At the DFT (r2SCAN) level, Fe4Pt3Ni(110) (P4/mmm) (film 3.8 angstroms in thickness) shows an electronic DOS in a window of about ±0.2 eV centered on the Fermi energy of 0.823 states/eV per atom, a spin polarization near the Fermi level of -63.41 % and a highest spin magnetic moment among all atomic sites of 3.406 μB.

According to PET-MAD-S 1.6 (machine-learned potential), Cd8Zn2S2Te5Se3 (C2) has a G_H of 16.40 GPa, an E_Hill of 43.95 GPa, a frequency of the highest optical mode at Γ in the computed cell of 258.4 cm-1, an energy of mixing ΔE_mix (reference states: Cd4ZnSTe4 and Cd4ZnSSe4, both in space group Imm2) of 5.398 meV/atom, an isotropic Poisson ratio (VRH) of 0.340 and a longitudinal acoustic velocity (polycrystalline average) of 3.513 km/s.

At the hybrid DFT (HSE06) level, Cs2TiF6(110) (Fm-3m) (film 9.5 angstroms in thickness) shows an ionisation energy of 9.7 eV.

At the optB88-vdW level, a neutral barium monovacancy (V_Ba) (site 2 of 2) in Ba3PbSn2O9 (P-3m1) (30-atom supercell, referenced to the pure elements) (remark: doubtful: it includes the strain energy of another functional's geometry) shows an E_f of 9.7 eV.

According to hybrid DFT (HSE06), an arsenic substitutional on germanium (As_Ge) (5-fold site) in Ba2MgAu4Ge3 (C222) (on 1 of 9 sublattice sites) has an electronic DOS in a window of about ±0.4 eV centered on the Fermi energy of 0.330 states/eV per atom.

According to DFT-PBEsol, Y4ScAu5 (P4/mmm) has a calculated band gap of 0.0 eV.

At the SG4 level, a barium substitutional on cesium (Ba_Cs) (10-fold site) in CsPH (P1) (on 1 of 12 sublattice sites) shows a substitutional energy of 0.1 eV.

At the PBEsol+DMFT level, Co substituting for Ca in cubic CaSiO3 perovskite (Pm-3m) (12.5% Co) shows a largest paramagnetic-state d-shell local moment at long times of 2.944 μB and a max. d-shell μ_inst of 2.953 μB.